DFT results

Task: estimate the SevenNet-0+D3(BJ) (machine-learned potential) result for AlIn₆Sb₇ (space group #146) (remark: without LO-TO splitting).
Answer: top optical phonon 281 cm-1

Q: What does DFT-PBEsol give for HgCdBe₆Se₈ (space group #216) (remark: without LO-TO splitting)?
A: The top optical phonon is 521 cm-1.